| Formula | System | Method | Remark | E$_{vac}$ − E$_{VBM}$ [eV] |
|---|---|---|---|---|
| WTe2 | sheet, +1% biaxial strain in its plane | PBEsol | - | 4.80 |
| Hf$_3$S$_4$Se$_2$ | sheet, ε$_{yy}$ = +1%, other strain components zero, y in-plane and ⊥ shortest lattice vector | PBE | - | 5.96 |
| BiSb$_3$Se$_3$Te$_3$ | sheet | HSE06@PBE | doubtful | 5.06 |
| ScGe$_2$SbS$_5$ | sheet | PBE | doubtful | 5.28 |
| As$_2$Se$_3$ | sheet, +0.8% equibiaxial in-plane strain | PBE+D3 | - | 5.47 |
| ordered ZrS$_{1.5}$Se$_{0.5}$ | sheet, +1.6% equibiaxial in-plane strain | LDA+SOC | - | 6.84 |
| BiSbS$_3$ | sheet, ε$_{yy}$ = +1.5%, other strain components zero, y in-plane and ⊥ shortest lattice vector | PBEsol | doubtful | 6.06 |
| Ba3ICl5 | sheet | PBEsol | doubtful | 7.12 |
| WMoS4 | sheet, +1.5% biaxial strain in its plane | HSE06 | - | 6.32 |
| W3S5Se | sheet, +0.75% uniaxial strain along a shortest lattice vector | r2SCAN | doubtful | 5.64 |
| SnO | sheet | RPBE | - | 5.18 |
| InS | sheet, +1.5% equibiaxial in-plane strain | PBEsol | - | 6.30 |
| ZrSSe | sheet | r2SCAN | - | 6.24 |
| ordered InTe$_{0.25}$S$_{0.75}$ | sheet, +3% equibiaxial in-plane strain | PBE | doubtful | 5.60 |
| MoSe$_2$ | sheet | HSEsol | - | 5.82 |
| ordered Hf$_{0.75}$Ti$_{0.25}$S$_{0.25}$Se$_{1.75}$ | sheet, +1% equibiaxial in-plane strain | PBE | - | 5.67 |
| GeSe | sheet, +3% equibiaxial in-plane strain | HSE06@PBE | - | 5.24 |
| Mg$_2$Br$_3$F | sheet | rev-vdW-DF2 | doubtful | 6.41 |
| ordered Bi$_2$S$_{1.5}$Te$_{1.5}$ | sheet | PBE+D3(BJ) | - | 5.44 |
| PbSnO$_2$ | sheet, uniaxial strain of -1.5% parallel to the shortest primitive vector | PBEsol | doubtful | 5.73 |
| SnSSe | sheet, +0.75% uniaxial strain in its plane, at right angles to a shortest lattice vector | PBE | - | 6.13 |
| ZnBi$_2$Te$_4$ | sheet, +2.4% equibiaxial in-plane strain | PBE | - | 5.26 |
| BiSbSe$_3$ | sheet, +2.4% equibiaxial in-plane strain | PBE | - | 5.82 |
| HfPtSSe$_3$ | sheet | HSE06@PBE | doubtful | 5.81 |